Simulation summary

dissociation of adsorbed CH2OH into adsorbed HCHO and H on Mo(111) by harmonic transition-state theory on optB88-vdW//rev-vdW-DF2 (remark: the same calculation in rev-vdW-DF2 missed its lab check on barriers) => log10 of the rate constant of the forward reaction in s⁻¹ at 200 °C 9.6, log10 of the rate constant of the forward reaction in s⁻¹ at 300 °C 10.2, log10 of the rate constant of the forward reaction in s⁻¹ at 400 °C 10.7, log₁₀(k_−1/s⁻¹), reverse step, per site with θ = 1 for each reacting adsorbate, T = 300 °C 0.7
reaction Mo((CH3)3CN)2(N(CH3)2)2* + H* → Mo((CH3)3CN)2(N(CH3)2)* + HN(CH3)2* on Mo/N-terminated β-Mo2N(001) by harmonic transition-state theory on r²SCAN+rVV10//rev-vdW-DF2 (remark: the same calculation in rev-vdW-DF2 missed its lab check on barriers; the program warned about an electronic state; the saddle is only one stage's, and another may be higher; DFT didn't follow the whole path) => log10 of the forward rate coefficient in s⁻¹ per surface site at 200 °C, for unit coverages of the reactants -6.4, log10 of the forward rate coefficient in s⁻¹ per surface site at 300 °C, for unit coverages of the reactants -3.0, log10 of the forward rate coefficient in s⁻¹ per surface site at 400 °C, for unit coverages of the reactants -0.6, log₁₀(k_−1/s⁻¹), reverse step, per site with θ = 1 for each reacting adsorbate, T = 300 °C -2.8